Calculated properties

Task: estimate the rev-vdW-DF2 result for the saddle-point configuration for an inward C hop at the Sc-terminated ScSi(010) surface (axes c < a < b, 1.7 C atoms/nm², between its most stable site on the surface and that up to 2.15 Å deep) (remark: run without spin, though it may be magnetic).
Answer: ν$_{⊥}$(C) (lower of two modes perpendicular to the path, fixed host) 472 cm-1 and vibrational wavenumber of C in the frozen host (upper of two modes normal to the path) 766 cm-1